Calculations on the band of the Si-Si stretch of SiH bonded to two Cl and Si (mixed with the motion of the slab's own bonds; symmetric Si-Cl stretch of Cl bonded to Si; one mode per cell) at the reacting site after the step SiH2Cl2(g) → SiHCl2* + H* (at the two atoms of one dimer (bare Si and bare Si)) on clean Si0.25Ge0.75(001)-2×1 (2.5 nm² cell) with DFT (PBEsol) (remark: not checked against measurements; the product may have lower forms; rough, from few k-points) yield an IR band intensity per simulation cell (sum over both field directions parallel to the surface) of 4.0 km/mol.
Calculations on aluminum-doped SiGe (F-43m) with a dopant concentration of 2.2×10²⁰ atoms/cm³ (0.926% of the germanium replaced) (ordered alloy, periodic array of neutral dopants, at the undoped r2SCAN lattice) with r2SCAN meta-GGA (remark: not checked against measurements) yield a Δ(E_VBM − E_F) on switching on spin-orbit coupling for the pristine host in the rigid-band approximation (RBA) at the same p-type carrier density of 0.051 eV.